Relaxed structures from a DFT study of As on Si's site at the C core of the basal 90° Shockley partial in SiC (P63mc)

They can include metastable forms and reference structures, such as a clean host or a free molecule. Learned potentials proposed many of the starting structures, and made any amorphous part.

The defect in the dipole's cell (AsC448Si447, charge -1), relaxed in r2SCAN:
896
Lattice="19.5304 -20.1947 -1.4829 17.7455 20.1947 1.5496 0 0 12.3107" pbc="T T T"
C 7 -2.984 -0.062
Si 5.327 -2.255 -0.082
C 19.102 -17.97 -0.029
Si 20.904 -17.348 -0.026
C 20.985 -15.452 -0.005
C 15.69 -15.423 -0.013
Si 17.464 -14.8 -0.006
Si 22.781 -14.832 0.003
C 17.5 -12.906 0.014
C 22.816 -12.924 0.025
Si 15.737 -12.273 0.015
Si 21.044 -12.288 0.023
Si 26.391 -12.317 0.045
C 10.43 -10.414 0.026
C 15.736 -10.393 0.032
C 21.053 -10.392 0.039
Si 13.962 -9.772 0.034
Si 19.273 -9.76 0.039
Si 24.62 -9.75 0.048
C 8.647 -7.953 0.013
C 29.972 -7.823 0.049
Si 10.418 -7.351 0.043
C 31.81 -5.316 0.027
Si 6.93 -4.853 -0.017
Si 28.179 -4.575 0.034
C 33.731 -2.811 -0.004
C 28.17 -2.601 0
Si 31.965 -2.149 -0.022
C 26.399 -10.397 0.05
C 13.939 -7.893 0.053
C 19.25 -7.863 0.056
C 24.616 -7.831 0.062
Si 15.695 -7.255 0.057
Si 21.022 -7.231 0.062
Si 26.399 -7.178 0.064
C 10.409 -5.505 0.071
C 15.646 -5.375 0.077
C 20.97 -5.34 0.081
C 26.384 -5.256 0.077
Si 12.136 -4.811 0.08
Si 17.395 -4.726 0.081
Si 22.739 -4.694 0.09
C 12.088 -2.932 0.116
C 17.291 -2.836 0.098
C 22.625 -2.8 0.118
Si 15.499 -2.214 0.102
Si 20.798 -2.188 0.109
Si 26.227 -2.076 0.128
C 15.336 -0.327 0.093
C 20.589 -0.304 0.126
Si 13.529 0.287 0.107
Si 18.784 0.322 0.109
Si 10.328 -2.399 0.182
Si 24.052 0.369 0.189
C 25.846 -0.22 0.296
C 9.924 -0.546 0.506
C 8.33 -0.567 1.135
C 29.621 -0.194 1.302
C 2.923 -0.32 1.422
Si 4.766 0.283 1.395
Si 31.411 0.387 1.426
C 4.943 2.178 1.443
Si 18.246 -17.333 1.511
C 23.66 -15.477 1.538
C 18.329 -15.44 1.53
Si 14.835 -14.774 1.529
Si 20.113 -14.814 1.536
Si 7.765 -7.351 1.546
C 7.775 -5.501 1.533
C 4.426 -2.882 1.464
C 30.997 -2.758 1.53
Si 7.879 -2.391 1.463
Si 2.708 -2.214 1.463
Si 34.666 -2.185 1.529
Si 29.208 -2.05 1.499
C 34.876 -0.291 1.492
Si 36.681 0.333 1.507
C 31.587 2.276 1.499
Si 6.791 2.745 1.461
Si 33.361 2.883 1.514
Si 28.169 3.022 1.524
C 6.828 4.666 1.501
C 28.182 4.87 1.54
Si 29.951 5.454 1.539
C 8.638 7.223 1.549
C 12.208 9.782 1.546
Si 10.43 10.439 1.54
Si 15.777 10.409 1.548
C 15.798 12.311 1.53
C 21.097 12.281 1.539
Si 17.582 12.932 1.53
Si 22.869 12.886 1.543
Si 12.241 12.975 1.527
C 17.639 14.823 1.51
C 22.903 14.759 1.523
Si 14.096 15.486 1.505
Si 19.431 15.451 1.509
C 19.545 17.347 1.482
Si 17.805 17.995 1.478
C 14.858 -12.891 1.55
C 20.152 -12.914 1.557
C 25.491 -12.95 1.577
Si 13.093 -12.267 1.552
Si 18.384 -12.282 1.557
Si 23.716 -12.3 1.569
C 13.088 -10.402 1.568
C 18.389 -10.393 1.574
C 23.726 -10.391 1.583
Si 11.313 -9.801 1.568
Si 16.613 -9.762 1.575
Si 21.943 -9.756 1.582
Si 27.292 -9.748 1.592
C 11.3 -7.94 1.582
C 16.588 -7.873 1.594
C 21.928 -7.852 1.599
C 27.296 -7.819 1.599
Si 13.049 -7.284 1.595
Si 18.352 -7.241 1.599
Si 23.707 -7.211 1.604
Si 29.079 -7.171 1.587
C 13.014 -5.408 1.621
C 18.296 -5.355 1.618
C 23.666 -5.311 1.623
C 29.091 -5.235 1.575
Si 9.534 -4.909 1.612
Si 14.756 -4.751 1.621
Si 20.055 -4.714 1.624
Si 30.923 -4.659 1.563
Si 25.446 -4.646 1.627
C 14.673 -2.869 1.644
C 19.941 -2.822 1.646
Si 12.9 -2.259 1.645
Si 18.132 -2.201 1.642
C 12.814 -0.398 1.62
C 10.539 2.191 1.59
C 15.951 2.204 1.627
C 21.255 2.229 1.636
C 26.434 2.39 1.635
Si 12.336 2.801 1.606
Si 17.71 2.837 1.625
Si 22.992 2.876 1.639
C 12.258 4.697 1.584
C 17.623 4.728 1.601
C 22.926 4.76 1.607
Si 8.631 5.288 1.555
Si 14.035 5.344 1.589
Si 19.385 5.365 1.601
Si 24.667 5.431 1.594
C 14 7.249 1.57
C 19.343 7.258 1.58
C 24.645 7.3 1.578
C 29.956 7.322 1.559
Si 12.208 7.867 1.562
Si 17.562 7.881 1.574
Si 22.871 7.894 1.579
Si 28.182 7.924 1.564
C 17.551 9.772 1.556
C 22.856 9.764 1.565
Si 21.089 10.396 1.558
Si 26.398 10.381 1.569
C 9.544 -3.085 1.674
C 25.354 -2.746 1.664
Si 23.49 -2.158 1.662
C 17.942 -0.316 1.652
C 23.226 -0.279 1.714
Si 16.13 0.309 1.652
Si 21.426 0.337 1.672
Si 26.627 0.544 1.878
As 10.916 0.24 1.987
Si 7.601 0.165 2.821
Si 28.834 0.549 2.806
C 5.605 -0.369 2.895
C 19.103 -17.97 3.048
C 6.995 -2.999 3.013
Si 5.325 -2.248 2.992
C 32.236 -0.262 2.978
Si 2.071 0.316 2.97
Si 34.035 0.35 3.025
C 7.708 2.087 2.991
C 2.241 2.21 2.991
C 29.011 2.396 3.041
Si 4.063 2.816 2.989
Si 30.769 2.945 3.045
Si 5.937 5.322 3.039
C 14.972 14.841 3.047
Si 16.775 15.465 3.045
C 16.889 17.362 3.021
Si 20.904 -17.349 3.05
C 20.985 -15.453 3.072
C 15.69 -15.423 3.065
Si 17.465 -14.8 3.072
Si 22.781 -14.833 3.079
C 17.5 -12.906 3.092
C 22.816 -12.924 3.102
Si 15.737 -12.272 3.092
Si 21.044 -12.288 3.1
Si 26.391 -12.319 3.122
C 10.429 -10.414 3.104
C 15.735 -10.393 3.11
C 21.053 -10.392 3.117
C 26.4 -10.398 3.128
Si 13.961 -9.771 3.111
Si 19.273 -9.76 3.117
Si 24.62 -9.75 3.126
C 8.645 -7.953 3.091
C 13.939 -7.893 3.129
C 19.251 -7.863 3.135
C 24.616 -7.832 3.14
C 29.972 -7.824 3.127
Si 10.416 -7.348 3.121
Si 15.695 -7.254 3.136
Si 21.023 -7.231 3.14
Si 26.399 -7.179 3.141
C 10.401 -5.502 3.148
C 31.81 -5.316 3.105
Si 6.926 -4.86 3.057
Si 28.179 -4.576 3.112
C 33.732 -2.811 3.073
C 28.17 -2.601 3.077
Si 31.966 -2.149 3.056
C 34.205 2.24 3.051
Si 9.552 2.692 3.123
C 9.535 4.634 3.106
C 14.943 4.713 3.134
C 20.281 4.737 3.144
C 25.55 4.832 3.134
C 30.814 4.818 3.073
Si 11.327 5.299 3.118
Si 16.715 5.354 3.135
Si 22.035 5.381 3.141
Si 27.304 5.468 3.09
C 11.315 7.225 3.101
C 16.676 7.253 3.115
C 21.999 7.266 3.121
C 27.297 7.327 3.101
Si 9.533 7.865 3.089
Si 14.889 7.876 3.108
Si 20.222 7.883 3.116
Si 25.522 7.913 3.113
C 9.538 9.79 3.08
C 14.884 9.775 3.09
C 20.207 9.765 3.099
C 25.511 9.772 3.109
Si 13.105 10.418 3.083
Si 18.438 10.403 3.092
Si 23.737 10.385 3.102
C 13.125 12.33 3.068
C 18.455 12.298 3.072
C 23.737 12.255 3.086
Si 14.918 12.945 3.066
Si 20.232 12.917 3.073
C 20.283 14.804 3.053
Si 22.065 15.421 3.053
C 15.644 -5.374 3.158
C 20.97 -5.34 3.16
C 26.384 -5.257 3.155
Si 12.112 -4.778 3.154
Si 17.392 -4.726 3.161
Si 22.739 -4.694 3.168
C 12.031 -2.872 3.182
C 17.284 -2.834 3.181
C 22.625 -2.8 3.197
Si 15.487 -2.214 3.186
Si 20.797 -2.187 3.188
Si 26.227 -2.076 3.206
C 15.288 -0.33 3.207
C 20.586 -0.304 3.206
Si 13.453 0.275 3.223
Si 18.78 0.322 3.192
C 13.253 2.172 3.165
C 18.613 2.215 3.169
C 23.872 2.259 3.184
Si 15.026 2.817 3.16
Si 20.362 2.851 3.17
Si 25.574 2.971 3.171
Si 10.222 -2.33 3.258
Si 24.052 0.369 3.267
C 25.846 -0.22 3.374
C 9.52 -0.581 3.708
C 8.082 -0.638 4.381
C 29.622 -0.194 4.38
C 4.425 -2.884 4.545
Si 2.706 -2.217 4.541
C 2.916 -0.323 4.504
Si 4.755 0.276 4.456
Si 31.411 0.387 4.503
C 4.939 2.173 4.521
Si 6.786 2.746 4.528
C 18 19.89 4.528
Si 18.246 -17.333 4.588
C 23.659 -15.476 4.615
C 18.329 -15.441 4.608
Si 14.835 -14.774 4.607
Si 20.113 -14.814 4.613
C 14.858 -12.891 4.628
C 20.152 -12.914 4.634
Si 13.093 -12.267 4.629
Si 18.384 -12.282 4.634
Si 23.715 -12.299 4.646
C 13.088 -10.402 4.645
Si 11.312 -9.801 4.645
Si 7.761 -7.353 4.625
C 7.765 -5.504 4.616
Si 30.923 -4.659 4.64
C 30.997 -2.758 4.608
Si 7.81 -2.443 4.592
Si 34.666 -2.185 4.606
Si 29.209 -2.05 4.577
C 34.876 -0.291 4.569
Si 36.681 0.332 4.584
C 31.587 2.276 4.576
Si 33.362 2.883 4.591
Si 28.169 3.022 4.601
C 6.825 4.666 4.576
C 28.182 4.87 4.618
Si 8.631 5.282 4.631
Si 29.951 5.454 4.617
C 8.638 7.219 4.627
C 13.995 7.241 4.648
C 29.956 7.322 4.637
Si 12.206 7.864 4.64
Si 28.182 7.924 4.641
C 12.208 9.779 4.624
C 17.551 9.77 4.633
C 22.856 9.763 4.642
Si 10.43 10.438 4.618
Si 15.777 10.408 4.626
Si 21.088 10.395 4.635
Si 26.397 10.382 4.647
C 15.798 12.31 4.608
C 21.095 12.279 4.616
Si 17.582 12.931 4.607
Si 22.867 12.884 4.62
Si 12.241 12.975 4.604
C 17.639 14.823 4.588
C 22.899 14.755 4.6
Si 14.097 15.486 4.582
Si 19.431 15.45 4.586
C 19.546 17.346 4.558
Si 17.807 17.995 4.555
C 25.49 -12.949 4.654
C 18.388 -10.393 4.652
C 23.726 -10.391 4.66
Si 16.613 -9.761 4.653
Si 21.943 -9.756 4.66
Si 27.292 -9.749 4.67
C 11.299 -7.94 4.658
C 16.588 -7.873 4.671
C 21.929 -7.852 4.676
C 27.296 -7.819 4.677
Si 13.046 -7.28 4.666
Si 18.351 -7.241 4.676
Si 23.707 -7.211 4.682
Si 29.079 -7.171 4.665
C 13.005 -5.403 4.686
C 18.295 -5.354 4.696
C 23.666 -5.311 4.701
C 29.092 -5.235 4.652
Si 9.527 -4.914 4.692
Si 14.742 -4.741 4.695
Si 20.054 -4.713 4.702
Si 25.446 -4.646 4.705
C 14.637 -2.851 4.717
C 19.938 -2.821 4.724
C 25.354 -2.746 4.742
Si 12.84 -2.242 4.733
Si 18.128 -2.199 4.721
Si 23.49 -2.157 4.74
C 17.933 -0.314 4.733
Si 16.118 0.31 4.738
Si 21.426 0.338 4.749
C 10.512 2.1 4.704
C 15.945 2.204 4.707
C 21.256 2.229 4.714
C 26.434 2.39 4.712
Si 12.303 2.764 4.697
Si 17.706 2.837 4.703
Si 22.992 2.876 4.717
C 12.243 4.673 4.664
C 17.621 4.727 4.679
C 22.926 4.76 4.684
Si 14.024 5.331 4.667
Si 19.383 5.364 4.678
Si 24.667 5.431 4.672
C 19.342 7.257 4.658
C 24.645 7.3 4.656
Si 17.561 7.879 4.652
Si 22.871 7.893 4.656
C 9.511 -3.096 4.769
C 12.547 -0.371 4.783
C 23.226 -0.279 4.791
Si 10.634 0.196 4.907
Si 26.628 0.545 4.955
Si 7.404 0.175 5.911
Si 28.834 0.55 5.883
C 5.557 -0.371 6.006
Si 2.067 0.317 6.05
C 19.102 -17.97 6.126
Si 20.903 -17.348 6.129
C 20.985 -15.452 6.15
C 15.69 -15.423 6.142
Si 17.465 -14.8 6.149
C 6.964 -3.024 6.134
Si 5.304 -2.265 6.087
Si 31.966 -2.149 6.133
C 32.236 -0.262 6.056
Si 34.035 0.35 6.103
C 7.671 2.088 6.07
C 2.239 2.21 6.069
C 34.205 2.24 6.128
C 29.011 2.396 6.119
Si 4.059 2.817 6.065
Si 30.769 2.945 6.122
Si 5.935 5.324 6.114
C 13.125 12.329 6.146
C 18.454 12.297 6.15
Si 14.918 12.945 6.143
C 14.972 14.841 6.125
C 20.282 14.803 6.131
Si 22.064 15.417 6.132
Si 16.775 15.465 6.123
C 16.889 17.362 6.099
Si 22.78 -14.831 6.156
C 17.5 -12.906 6.169
C 22.816 -12.923 6.179
Si 15.737 -12.272 6.17
Si 21.044 -12.288 6.177
Si 26.39 -12.318 6.2
C 10.429 -10.414 6.181
C 15.735 -10.393 6.187
C 21.053 -10.392 6.194
C 26.4 -10.397 6.205
Si 13.961 -9.771 6.187
Si 19.273 -9.759 6.194
Si 24.62 -9.75 6.203
C 8.645 -7.955 6.169
C 13.936 -7.891 6.202
C 19.251 -7.863 6.212
C 24.616 -7.832 6.217
C 29.972 -7.824 6.204
Si 10.416 -7.352 6.199
Si 15.692 -7.252 6.211
Si 21.022 -7.231 6.218
Si 26.399 -7.179 6.219
C 10.405 -5.508 6.226
C 15.639 -5.369 6.231
C 20.969 -5.339 6.237
C 26.384 -5.257 6.233
C 31.81 -5.316 6.182
Si 6.916 -4.876 6.152
Si 12.125 -4.802 6.235
Si 17.388 -4.724 6.236
Si 22.738 -4.694 6.245
Si 28.179 -4.576 6.189
C 33.732 -2.811 6.151
C 28.17 -2.601 6.155
C 13.246 2.173 6.25
C 18.613 2.216 6.245
Si 9.538 2.677 6.207
Si 15.02 2.816 6.24
Si 20.363 2.851 6.247
Si 25.574 2.971 6.249
C 9.528 4.622 6.188
C 14.939 4.71 6.212
C 20.281 4.737 6.222
C 25.55 4.832 6.212
C 30.814 4.818 6.15
Si 11.321 5.291 6.196
Si 16.712 5.352 6.212
Si 22.035 5.381 6.219
Si 27.304 5.468 6.168
C 11.312 7.219 6.179
C 16.674 7.252 6.193
C 21.999 7.266 6.198
C 27.297 7.327 6.178
Si 9.532 7.863 6.166
Si 14.886 7.872 6.185
Si 20.222 7.882 6.194
Si 25.522 7.913 6.191
C 9.538 9.789 6.157
C 14.883 9.773 6.167
C 20.207 9.764 6.176
C 25.511 9.771 6.187
Si 13.105 10.417 6.161
Si 18.438 10.403 6.169
Si 23.736 10.383 6.179
C 23.734 12.252 6.164
Si 20.231 12.916 6.151
C 12.06 -2.918 6.272
C 17.273 -2.832 6.255
C 22.625 -2.8 6.274
Si 10.285 -2.388 6.316
Si 15.47 -2.213 6.258
Si 20.797 -2.187 6.265
Si 26.228 -2.076 6.283
C 15.25 -0.329 6.276
C 20.586 -0.303 6.283
Si 13.403 0.278 6.306
Si 18.779 0.323 6.268
Si 24.054 0.369 6.343
C 23.873 2.259 6.262
C 25.848 -0.22 6.451
C 9.857 -0.56 6.632
C 8.268 -0.564 7.329
C 29.621 -0.194 7.457
C 4.413 -2.885 7.633
Si 7.868 -2.399 7.632
Si 2.698 -2.216 7.626
C 2.906 -0.321 7.591
C 34.875 -0.291 7.648
Si 4.73 0.287 7.555
Si 31.411 0.387 7.58
C 4.931 2.18 7.604
Si 6.776 2.761 7.609
C 19.545 17.346 7.638
Si 17.805 17.995 7.633
C 17.998 19.89 7.607
Si 18.246 -17.333 7.667
C 23.657 -15.472 7.694
C 18.329 -15.44 7.685
Si 14.835 -14.774 7.684
Si 20.113 -14.813 7.692
C 14.858 -12.892 7.705
C 20.152 -12.913 7.712
C 25.489 -12.946 7.733
Si 13.093 -12.267 7.706
Si 18.384 -12.282 7.712
Si 23.714 -12.298 7.724
C 13.088 -10.401 7.722
C 18.388 -10.393 7.729
C 23.726 -10.39 7.738
Si 11.313 -9.802 7.724
Si 16.613 -9.761 7.73
Si 21.943 -9.756 7.737
Si 27.292 -9.748 7.747
C 11.3 -7.942 7.737
C 16.586 -7.872 7.747
Si 7.765 -7.355 7.705
Si 13.049 -7.288 7.746
Si 29.079 -7.171 7.742
C 7.775 -5.506 7.697
C 29.092 -5.235 7.73
Si 30.923 -4.659 7.718
C 30.997 -2.758 7.685
Si 34.666 -2.185 7.684
Si 29.209 -2.05 7.654
Si 36.68 0.333 7.663
C 31.587 2.276 7.654
Si 33.362 2.883 7.669
Si 28.169 3.022 7.679
C 6.82 4.674 7.656
C 12.24 4.674 7.745
C 28.182 4.87 7.696
Si 8.629 5.283 7.71
Si 14.023 5.331 7.745
Si 24.668 5.431 7.749
Si 29.951 5.453 7.694
C 8.638 7.219 7.705
C 13.994 7.241 7.726
C 19.342 7.257 7.735
C 24.646 7.3 7.733
C 29.956 7.322 7.715
Si 12.205 7.863 7.716
Si 17.561 7.879 7.729
Si 22.871 7.893 7.734
Si 28.182 7.924 7.719
C 12.207 9.779 7.701
C 17.551 9.77 7.71
C 22.856 9.763 7.721
Si 10.43 10.438 7.695
Si 15.776 10.407 7.703
Si 21.087 10.393 7.713
Si 26.397 10.38 7.725
C 15.797 12.31 7.685
C 21.093 12.276 7.694
Si 17.582 12.931 7.685
Si 22.864 12.879 7.698
Si 12.241 12.975 7.682
C 22.891 14.747 7.682
C 17.639 14.823 7.666
Si 19.43 15.45 7.665
Si 14.097 15.486 7.66
C 21.928 -7.851 7.754
C 27.296 -7.818 7.754
Si 18.35 -7.24 7.753
Si 23.707 -7.211 7.759
C 13.012 -5.416 7.769
C 18.294 -5.353 7.771
C 23.667 -5.311 7.778
Si 9.535 -4.913 7.767
Si 14.746 -4.745 7.775
Si 20.053 -4.713 7.779
Si 25.446 -4.646 7.782
C 9.544 -3.085 7.839
C 14.645 -2.854 7.799
C 19.936 -2.821 7.799
C 25.355 -2.746 7.819
Si 12.854 -2.252 7.817
Si 18.125 -2.199 7.794
Si 23.491 -2.157 7.817
C 17.928 -0.314 7.803
Si 16.108 0.31 7.806
Si 21.43 0.338 7.824
C 10.512 2.09 7.796
C 15.946 2.204 7.782
C 21.258 2.229 7.79
C 26.434 2.39 7.79
Si 12.305 2.768 7.78
Si 17.707 2.837 7.779
Si 22.993 2.877 7.794
C 17.62 4.727 7.756
C 22.927 4.76 7.762
Si 19.384 5.364 7.755
C 12.574 -0.372 7.885
C 23.229 -0.279 7.867
Si 10.696 0.189 8.048
Si 26.628 0.545 8.033
Si 7.488 0.199 8.944
Si 28.834 0.55 8.961
C 5.607 -0.364 9.06
C 32.235 -0.262 9.134
Si 2.062 0.319 9.133
C 7.685 2.103 9.14
C 2.237 2.212 9.149
Si 4.055 2.823 9.147
C 19.101 -17.969 9.205
Si 20.902 -17.346 9.208
C 20.984 -15.451 9.228
C 15.69 -15.423 9.22
Si 17.465 -14.8 9.227
Si 22.779 -14.83 9.236
C 17.5 -12.906 9.247
Si 15.737 -12.273 9.247
C 8.647 -7.955 9.248
Si 6.929 -4.855 9.219
C 7 -2.985 9.184
C 33.731 -2.811 9.229
C 28.17 -2.601 9.232
Si 5.323 -2.257 9.154
Si 31.965 -2.149 9.211
Si 34.034 0.35 9.181
C 34.205 2.24 9.206
C 29.011 2.396 9.197
Si 30.769 2.945 9.2
C 30.814 4.818 9.228
Si 5.932 5.329 9.194
Si 27.304 5.468 9.245
Si 9.532 7.867 9.243
C 9.538 9.791 9.234
C 14.883 9.774 9.245
Si 13.105 10.417 9.238
Si 18.438 10.403 9.247
C 13.125 12.33 9.223
C 18.453 12.297 9.228
C 23.736 12.254 9.242
Si 14.918 12.945 9.221
Si 20.23 12.916 9.229
C 14.972 14.841 9.203
C 20.279 14.802 9.21
Si 22.06 15.416 9.212
Si 16.775 15.465 9.201
C 16.888 17.362 9.177
C 22.816 -12.922 9.258
Si 21.043 -12.288 9.255
Si 26.389 -12.315 9.278
C 10.43 -10.415 9.259
C 15.736 -10.394 9.265
C 21.052 -10.391 9.272
C 26.399 -10.396 9.283
Si 13.962 -9.773 9.265
Si 19.273 -9.759 9.272
Si 24.619 -9.749 9.281
C 13.939 -7.895 9.282
C 19.25 -7.863 9.289
C 24.616 -7.831 9.295
C 29.972 -7.823 9.282
Si 10.418 -7.351 9.277
Si 15.694 -7.254 9.289
Si 21.022 -7.231 9.295
Si 26.399 -7.178 9.297
C 10.408 -5.503 9.304
C 15.643 -5.371 9.309
C 20.97 -5.34 9.313
C 26.384 -5.256 9.31
C 31.81 -5.316 9.26
Si 12.133 -4.81 9.314
Si 17.391 -4.725 9.314
Si 22.739 -4.694 9.322
Si 28.179 -4.575 9.267
C 17.28 -2.833 9.333
Si 15.482 -2.214 9.338
Si 20.798 -2.187 9.34
Si 18.788 0.324 9.337
C 13.256 2.176 9.327
C 18.617 2.216 9.319
C 23.872 2.259 9.339
Si 9.549 2.69 9.289
Si 15.028 2.82 9.316
Si 20.365 2.852 9.323
Si 25.574 2.971 9.327
C 9.53 4.629 9.267
C 14.942 4.713 9.29
C 20.283 4.738 9.299
C 25.55 4.832 9.289
Si 11.323 5.297 9.275
Si 16.715 5.354 9.289
Si 22.036 5.381 9.296
C 11.312 7.223 9.257
C 16.675 7.253 9.27
C 21.999 7.266 9.276
C 27.298 7.327 9.256
Si 14.887 7.874 9.262
Si 20.222 7.882 9.272
Si 25.522 7.913 9.269
C 20.207 9.765 9.255
C 25.511 9.771 9.265
Si 23.737 10.383 9.258
C 12.079 -2.927 9.355
C 22.626 -2.8 9.35
Si 10.313 -2.398 9.403
Si 26.228 -2.076 9.361
C 15.271 -0.329 9.354
C 20.592 -0.304 9.355
Si 13.436 0.282 9.39
Si 24.053 0.369 9.421
C 25.847 -0.22 9.529
C 9.901 -0.566 9.722
C 8.311 -0.555 10.378
C 29.621 -0.194 10.535
Si 4.76 0.288 10.624
Si 18.246 -17.332 10.745
C 4.426 -2.879 10.701
Si 7.885 -2.387 10.704
Si 2.706 -2.215 10.699
Si 29.208 -2.05 10.732
C 2.925 -0.32 10.661
C 34.874 -0.291 10.726
Si 36.678 0.333 10.742
Si 31.411 0.387 10.658
C 4.938 2.182 10.677
C 31.587 2.276 10.732
Si 6.782 2.763 10.686
Si 33.361 2.883 10.747
C 6.823 4.676 10.731
C 17.638 14.823 10.744
Si 14.096 15.486 10.738
Si 19.428 15.45 10.744
C 19.541 17.346 10.719
Si 17.802 17.995 10.713
C 17.996 19.891 10.688
C 23.659 -15.474 10.772
C 18.329 -15.44 10.764
Si 14.835 -14.774 10.762
Si 20.113 -14.813 10.77
C 14.858 -12.891 10.783
C 20.152 -12.913 10.79
C 25.491 -12.948 10.811
Si 13.093 -12.267 10.784
Si 18.384 -12.282 10.79
Si 23.715 -12.299 10.802
C 13.089 -10.402 10.801
C 18.389 -10.393 10.807
C 23.726 -10.391 10.816
Si 11.313 -9.802 10.801
Si 16.613 -9.762 10.807
Si 21.943 -9.756 10.815
Si 27.291 -9.747 10.825
C 11.301 -7.942 10.815
C 16.587 -7.873 10.825
C 21.928 -7.851 10.831
C 27.296 -7.818 10.832
Si 7.766 -7.349 10.78
Si 13.052 -7.291 10.825
Si 18.351 -7.241 10.83
Si 23.707 -7.211 10.837
Si 29.079 -7.17 10.82
C 7.777 -5.496 10.77
C 13.018 -5.42 10.848
C 18.297 -5.355 10.849
C 29.092 -5.235 10.808
Si 9.539 -4.908 10.848
Si 30.923 -4.659 10.796
C 30.997 -2.758 10.763
Si 34.665 -2.185 10.763
Si 28.169 3.022 10.757
C 12.245 4.68 10.821
C 17.625 4.73 10.833
C 22.926 4.76 10.839
C 28.182 4.87 10.773
Si 8.628 5.295 10.785
Si 14.028 5.335 10.823
Si 19.386 5.366 10.833
Si 24.668 5.431 10.827
Si 29.951 5.454 10.772
C 8.636 7.227 10.78
C 13.996 7.244 10.804
C 19.344 7.258 10.813
C 24.646 7.3 10.811
C 29.956 7.322 10.792
Si 12.207 7.867 10.794
Si 17.562 7.881 10.806
Si 22.871 7.893 10.812
Si 28.182 7.923 10.796
C 12.208 9.781 10.779
C 17.551 9.772 10.788
C 22.856 9.764 10.799
Si 10.43 10.439 10.773
Si 15.777 10.409 10.781
Si 21.089 10.395 10.791
Si 26.398 10.38 10.804
C 15.797 12.31 10.763
C 21.097 12.28 10.772
Si 17.582 12.931 10.763
Si 22.869 12.885 10.776
Si 12.241 12.975 10.759
C 22.902 14.758 10.758
C 23.666 -5.311 10.855
Si 14.751 -4.747 10.854
Si 20.055 -4.714 10.856
Si 25.446 -4.646 10.86
C 9.557 -3.077 10.92
C 14.657 -2.856 10.878
C 19.942 -2.822 10.876
C 25.354 -2.746 10.897
Si 12.872 -2.252 10.897
Si 18.135 -2.2 10.87
Si 23.49 -2.157 10.895
C 17.955 -0.315 10.872
C 23.226 -0.28 10.946
Si 16.151 0.313 10.871
Si 21.427 0.338 10.902
C 10.525 2.096 10.87
C 15.958 2.207 10.854
C 21.256 2.229 10.868
C 26.434 2.39 10.868
Si 12.319 2.775 10.858
Si 17.714 2.84 10.854
Si 22.992 2.876 10.872
C 12.608 -0.369 10.953
Si 26.627 0.544 11.112
Si 10.733 0.2 11.153
Si 7.507 0.202 12.021
Si 28.834 0.55 12.039
C 5.623 -0.363 12.134
C 32.235 -0.262 12.212
Si 2.07 0.319 12.206
C 7.694 2.106 12.213
C 2.24 2.212 12.225
Si 4.061 2.82 12.225
Si 34.033 0.35 12.259
C 34.205 2.241 12.284
C 29.011 2.396 12.274
Si 9.552 2.719 12.345
Si 30.769 2.945 12.278
C 9.53 4.649 12.334
C 30.814 4.818 12.306
Si 5.936 5.324 12.274
Si 27.304 5.468 12.323
C 11.314 7.229 12.334
C 16.678 7.256 12.347
C 27.297 7.327 12.334
Si 9.532 7.867 12.321
Si 14.89 7.877 12.34
Si 20.223 7.883 12.35
Si 25.522 7.913 12.347
C 9.538 9.792 12.312
C 14.884 9.776 12.322
C 20.208 9.766 12.332
C 25.511 9.771 12.343
Si 13.106 10.418 12.316
Si 18.438 10.404 12.325
Si 23.738 10.385 12.335
C 13.125 12.33 12.301
C 18.455 12.299 12.305
C 23.738 12.257 12.319
Si 14.918 12.945 12.299
Si 20.232 12.917 12.306
C 14.971 14.841 12.28
C 20.283 14.805 12.287
Si 22.065 15.421 12.288
Si 16.774 15.465 12.279
C 16.887 17.362 12.256
C 13.28 2.182 12.393
C 18.615 2.216 12.4
C 23.872 2.259 12.417
Si 15.042 2.827 12.389
Si 20.364 2.851 12.402
Si 25.574 2.97 12.405
C 14.95 4.72 12.366
C 20.282 4.737 12.377
C 25.549 4.832 12.367
Si 11.327 5.306 12.35
Si 16.72 5.358 12.367
Si 22.035 5.381 12.374
C 21.999 7.266 12.354
C 18 19.891 13.761
